[r²SCAN] AsKLi2 (space group Pmmn), Mn-on-Li substitution, 1 out of 32 (remark: doubtful: the moment doesn't fit the electron count, so bands are partly filled on this k-mesh): net μ_spin per cell = 4.248 Bohr magnetons, largest on-site spin moment = 4.007 Bohr magnetons
[r²SCAN] BrCuHgSe (space group Pmma), Sb-on-Hg substitution (site 2 of 2), 1 out of 8: net μ_spin per cell = 0.965 Bohr magnetons, largest on-site spin moment = 0.194 Bohr magnetons
[r²SCAN] AlIn2N6Sc3 (space group P-3m1), neutral missing In atom, simulation box of 36 atoms (remark: doubtful: the moment doesn't fit the electron count, so bands are partly filled on this k-mesh): net μ_spin per cell = 1.697 Bohr magnetons, largest on-site spin moment = 0.167 Bohr magnetons
[LDA] AlIn4P4Sb (space group Cm), neutral missing In atom (site 1 of 4), simulation box of 30 atoms (remark: doubtful: the moment doesn't fit the electron count, so bands are partly filled on this k-mesh): net μ_spin per cell = 0.781 Bohr magnetons, largest on-site spin moment = 0.229 Bohr magnetons
[BLYP] CaO6PbTi2 (space group P4mm), neutral antisite Ca on the Ti sublattice (site 2 of 2), simulation box of 40 atoms: net μ_spin per cell = 0.001 Bohr magnetons, largest on-site spin moment = 0.000 Bohr magnetons
[r2SCAN+D3(BJ)] BiCl6InK2 (space group R3), Sr-on-K substitution (site 2 of 2), 1 out of 8: net μ_spin per cell = 1 Bohr magnetons, largest on-site spin moment = 0.424 Bohr magnetons
[HSE12] Ni4ZnO8 (space group R-3m), neutral O vacancy (3-fold site), 26-atom cell (remark: not the ground state): net μ_spin per cell = 6 Bohr magnetons, largest on-site spin moment = 1.749 Bohr magnetons
[GGA-PBEsol] BiMnNbO5 (space group P1), Cd-on-Bi substitution, 1 out of 4: net μ_spin per cell = 1 Bohr magnetons, largest on-site spin moment = 4.087 Bohr magnetons
[r²SCAN] double perovskite strontium aluminum niobate, Re-on-Nb substitution, 1 out of 4: net μ_spin per cell = 2 Bohr magnetons
[r2SCAN+D3(BJ)] O11Ta2W2 (space group R-3m), Hf-on-Ta substitution, 1 out of 4: net μ_spin per cell = 1 Bohr magnetons, largest on-site spin moment = 0.266 Bohr magnetons
[r2SCAN+D4] Be6Cd2Zn4Te11Br (space group Cm), close pair (remark: doubtful): net μ_spin per cell = 0.222 Bohr magnetons, largest on-site spin moment = 0.049 Bohr magnetons
[r2SCAN+rVV10] Fe4Co4PtNi (space group P4mm), Mo substituting for Fe (site 1 of 4), 1 in 16 (remark: doubtful): net μ_spin per cell = 78.68 Bohr magnetons